Simulation summary

According to PBEsol, Ca₂TiO₄ (P4₁22) (+1% uniaxial strain along [001]) has a calculated direct gap E_g,dir of 3.205 eV.
At the GW (G₀W₀@PBEsol) level, CsCl-type RuGa (-0.75% biaxial strain in the (001) plane) shows a calculated band gap of 0.0 eV.
At the r2SCAN level, Mo5Ru3Ni2 (Cm) shows a D(E) averaged from about 0.2 eV below to about 0.2 eV above E_F of 0.899 states/eV per atom.
According to r²SCAN+D3(BJ)-ATM, TaAs (I4₁md) (+2% uniaxial strain along [100], other dimensions held) has an elastic strain energy of 6.144 meV/atom and a uniaxial stress (tension positive) of 5.643 GPa.
Measurements on SiO2 (amorphous) find an electron mass of 0.5 m_e (film, tunnelling effective mass, thermally grown thin oxide, Fowler-Nordheim tunnelling). According to PBEsol, SiO₂ (C2/m) has an average electron effective mass of 0.66 m_e.
At the r2SCAN level, CsZnInCl₆ (P312) shows a Hill shear modulus of 7.54 GPa, a Young's modulus (Voigt–Reuss–Hill average) of 20.04 GPa, an elastic constant C11 of 38.02 GPa, an elastic constant C12 of 17.50 GPa and an elastic constant C13 of 12.55 GPa.
At the rVV10 level, Cu₂Te (Cmcm) (-2% biaxial strain in the (010) plane) shows a volume per atom of 20 A^3/atom.
At the OFR2 level, TaRhNiZn (I-4m2) (remark: doubtful: it includes the strain energy of another functional's geometry) shows a formation energy of -0.4 eV atom⁻¹.
According to GAM, Ba2RuMgN (P4/mmm) has a D(E) averaged from about 0.2 eV below to about 0.2 eV above E_F of 0.659 states/eV per atom, a Hill shear modulus of 23.06 GPa, a Young's modulus (Voigt–Reuss–Hill average) of 59.35 GPa, an elastic constant C11 of 81.83 GPa, an elastic constant C12 of 1.47 GPa and an elastic constant C13 of 26.28 GPa.
At the TASK level, Na2LiSbSe4 (I-4) (on the lattice of Na2LiPSe4) shows a direction-averaged hole mass m_h (harmonic mean) of 1.006 m_e and a median photon energy of the optical transitions of 6.244 eV.
At the PBEsol level, Ag₄Zn₂TiGeSe₈ (C2) shows a volume per atom of 24 A^3/atom.
According to SevenNet-0 (machine-learned potential), CrAg₇ (I4/mmm) (remark: not the ground state) has a formation energy of 0.1 eV atom⁻¹.
At the PBEsol level, Nb₂Ga (I4/mmm) shows a formation energy of -0.2 eV atom⁻¹.
At the HSE06 level, MgGeIn₂O₅ (P3m1) (remark: doubtful) shows a direction-averaged hole mass m_h (harmonic mean) of 1.858 m_e.
At the SevenNet-0 (machine-learned potential) level, Sc₄As₂Se₃ (C2/m) shows a K_0 of 46 GPa.
At the SOGGA level, Ba₂Cu₂BiAs (Pmma) (remark: doubtful: it includes the strain energy of another functional's geometry) shows an energy relative to the P-6m2 ordering with 0% unlike pairs of -12.51 meV/atom.